Simulation summary

With r2SCAN, we obtain for Sn(PO4)F·H2O in P21/c a net magnetic moment μ of 0.00 μB/atom. Calculations on Na2Ca3Co8Ge8 in I4/mmm with r²SCAN+rVV10 yield a net magnetic moment μ of 0.00 μB/atom. Calculations on zinc-blende BP in F-43m with r²SCAN+rVV10 yield a net magnetic moment μ of 0.00 μB/atom. With LAK, we obtain for Sc2HfN3 in I4/mmm a net magnetic moment μ of 0.00 μB/atom. With r2SCAN, we obtain for CaCu2ZrO4 in Pbcm a net magnetic moment μ of 0.00 μB/atom. With r2SCAN, we obtain for HfTa2C3 in Immm a net magnetic moment μ of 0.00 μB/atom. Calculations on RbRh8Al6Te2 in P4/mmm with r2SCAN yield a net magnetic moment μ of 0.00 μB/atom. With r²SCAN+D4, we obtain for 2H-tungsten disulphide a net magnetic moment μ of 0.00 μB/atom.